Relaxed structures from a DFT study of Sn at the Σ5 (310)[001] symmetric tilt grain boundary in bcc W

They can include metastable forms and reference structures, such as a clean host or a free molecule. Learned potentials proposed many of the starting structures, and made any amorphous part.

A slab (W130), relaxed in r2SCAN with the first 15 atoms held:
130
Lattice="7.9225 5.0106 0 -7.9225 5.0106 0 0 0 37.97" pbc="T T F"
W -0.352 1.51 18.25
W -5.105 6.521 18.25
W -1.937 6.521 18.25
W 1.232 6.521 18.25
W 4.401 6.521 18.25
W -6.332 4.482 19.484
W -3.163 4.482 19.484
W 0.006 4.482 19.484
W 3.174 4.482 19.484
W 6.343 4.482 19.484
W 0.369 1.511 20.71
W -4.384 6.522 20.71
W -1.216 6.522 20.71
W 1.953 6.522 20.71
W 5.122 6.522 20.71
W 2.926 5.418 6.488
W 6.003 5.417 6.488
W -6.689 5.496 6.504
W -0.228 5.496 6.504
W 1.342 3.548 7.323
W 4.463 3.556 7.33
W -0.339 8.558 7.324
W -5.156 3.554 7.399
W -1.764 3.556 7.401
W -0.28 1.515 8.276
W -5.04 6.509 8.285
W -1.877 6.509 8.284
W 1.284 6.526 8.277
W 4.463 6.542 8.259
W -6.626 4.489 9.324
W -3.458 4.514 9.268
W -0.29 4.489 9.325
W 2.887 4.507 9.328
W 6.042 4.506 9.329
W -1.876 2.5 10.335
W 1.306 2.488 10.304
W -3.459 7.494 10.297
W -0.299 7.499 10.304
W 2.883 7.511 10.334
W -0.291 0.501 11.308
W -5.039 5.505 11.313
W -1.883 5.506 11.313
W 1.292 5.511 11.308
W 4.462 5.512 11.306
W -3.463 3.509 12.297
W -0.293 3.511 12.314
W 2.878 3.509 12.309
W -1.883 8.52 12.31
W 1.288 8.522 12.315
W -1.874 1.501 13.321
W 1.295 1.508 13.313
W -3.458 6.516 13.317
W -0.288 6.518 13.312
W 2.881 6.512 13.321
W -5.043 4.513 14.316
W -1.871 4.513 14.316
W 1.299 4.515 14.317
W 4.466 4.514 14.315
W -0.29 9.526 14.316
W -3.461 2.518 15.301
W -0.292 2.515 15.305
W 2.877 2.516 15.303
W -1.877 7.527 15.304
W 1.292 7.527 15.305
W -6.628 5.505 16.315
W -3.46 5.505 16.317
W -0.292 5.504 16.314
W 2.877 5.505 16.316
W 6.047 5.505 16.318
W -5.039 3.517 17.337
W -1.871 3.519 17.337
W 1.299 3.518 17.335
W 4.467 3.518 17.336
W -0.286 8.528 17.335
W -4.455 3.518 21.631
W -1.285 3.518 21.63
W 1.883 3.518 21.629
W 5.052 3.519 21.633
W 0.299 8.529 21.628
W -6.035 5.505 22.646
W 0.304 5.504 22.646
W 3.472 5.504 22.65
W 6.641 5.504 22.65
W -2.865 5.505 22.652
W -2.865 2.513 23.656
W 0.302 2.516 23.663
W 3.473 2.515 23.658
W -1.281 7.525 23.659
W 1.888 7.527 23.663
W -1.286 4.513 24.65
W 1.884 4.51 24.647
W 0.302 9.52 24.646
W -4.45 4.514 24.65
W 5.054 4.514 24.656
W -1.283 1.506 25.649
W 1.886 1.501 25.641
W -2.868 6.518 25.65
W 0.3 6.512 25.64
W 3.47 6.517 25.649
W -2.864 3.506 26.646
W 0.306 3.507 26.663
W 3.474 3.507 26.657
W -1.279 8.518 26.658
W 1.889 8.518 26.663
W 0.3 0.489 27.645
W 1.895 5.499 27.645
W -4.456 5.51 27.658
W -1.271 5.51 27.659
W 5.059 5.502 27.668
W 1.882 2.493 28.628
W 0.309 7.503 28.627
W -1.275 2.491 28.657
W -2.866 7.516 28.657
W 3.468 7.502 28.657
W -2.867 4.498 29.62
W -6.049 4.525 29.677
W 0.313 4.526 29.677
W 3.461 4.508 29.683
W 6.649 4.507 29.684
W 0.305 1.552 30.633
W 1.882 6.56 30.633
W -4.438 6.51 30.708
W -1.295 6.51 30.71
W 5.055 6.524 30.685
W 1.861 3.411 31.479
W -4.409 3.55 31.527
W -1.322 3.55 31.527
W 5.056 3.586 31.483
W 0.334 8.421 31.478
W -2.866 5.43 32.443
